Calculated properties

compound	symmetry	case	functional	remark	top optical phonon [cm-1]
GeSi5	I-4m2, No. 119	at 4 GPa	GFN1-xTB (tight binding)	without LO-TO splitting	475
GaAlBi2	P-4m2, No. 115	-	PBE+D3(BJ)	without LO-TO splitting	291
fluorite-type CoSi2	-	-2.25% biaxial strain in the (110) plane	DFT (PBEsol)	without LO-TO splitting	381
Cd2SSe	P4/mmm, No. 123	+1.6% uniaxial strain along [001]	PBEsol+D3	without LO-TO splitting	204